Simulation summary

PBE run on InSe (indium monoselenide), substitutional zinc impurity at the indium site in a sheet, site fraction 1/24 (remark: doubtful: a missing or small moment may come from starting with too little spin, or none) finished: calculated widest gap near the Fermi level = 1.191 eV, calculated gap between filled and empty levels = 0.000 eV
r2SCAN run on YSc2InN4 in I4/mmm, Pb substituting for Sc, 1 in 8 (remark: doubtful: the moment doesn't fit the electron count, so bands are partly filled on this k-mesh) finished: calculated widest gap near the Fermi level = 0.300 eV, calculated gap between filled and empty levels = 0.000 eV
HSE06+D3(BJ) run on MgCdZnO3 in P3m1, Cu substituting for Zn, 1 in 4 finished: calculated widest gap near the Fermi level = 2.366 eV, calculated gap between filled and empty levels = 2.366 eV, net spin moment of the cell = 1 μB, largest spin moment on one atom = 0.745 μB
r2SCAN run on monoclinic Cd2HgS2Se in Cm, no. 8, neutral native mercury interstitial, 36-atom host supercell finished: calculated widest gap near the Fermi level = 0.556 eV, calculated gap between filled and empty levels = 0.556 eV